DFT results

Na3Li3MnBr8 (R-3m)
functional: r2SCAN+U+rVV10
n(Mn 3d) per atom summed over filled states: 5.2
mean energy of the filled manganese 3d states measured from the valence band edge: -3.14 eV
n(Br 4p) per atom summed over filled states: 5.7
mean energy of the filled bromine 4p states measured from the valence band edge: -1.88 eV

C9H7N3OS (P-1)
functional: r2SCAN+rVV10
effective mass of electrons at an angle of 2° to the crystallographic b axis: 3.9 mₑ
electron effective mass at 25° from [10−1]: 11 mₑ
electron effective mass at 15° from [1−11]: 32 mₑ

CuHfZrS4 (Imma)
functional: DFT-r2SCAN
zz component of the Cu electric-field-gradient tensor in its principal axis system: -0.06 ×10²¹ V/m²
η_Q(Cu): 0.34
Cu quadrupolar coupling magnitude: 0.307 MHz
highest NQR transition frequency for Cu: 0.157 MHz
zz component of the Hf electric-field-gradient tensor in its principal axis system: 4.82 ×10²¹ V/m²
η_Q(Hf): 0.92

BaPtGaAl2 (I4mm)
functional: DFT-r2SCAN
real part ε_1 of the complex permittivity for 633 nm light: -7.7
imaginary part of the dielectric function at 633 nm: 19

Na2Cr2TiSe6 (C2/m)
functional: DFT-r2SCAN
cell volume per atom: 22.4 Å^3/atom

Sr2Ir2GaSn3 (Cm)
functional: DFT-r2SCAN
mean Bader charge on strontium atoms: 1.37 e
mean Bader charge on iridium atoms: -1.53 e
mean Bader charge on gallium atoms: 0.15 e
mean Bader charge on tin atoms: 0.05 e

La2Rh2In (P4/mbm)
functional: DFT-r2SCAN
CIELAB lightness: 79
CIELAB a*: 0.00
b*: 3
colour coordinate C* (CIELAB): 3

Heusler LuCu2In
functional: DFT-r2SCAN
ε_2^inter(0.5 eV): 20
ε_2^inter(0.75 eV): 13
ε_2^inter(1 eV): 21
ε_2^inter(1.25 eV): 26
ε_2^inter(1.5 eV): 23
ε_2^inter(2 eV): 17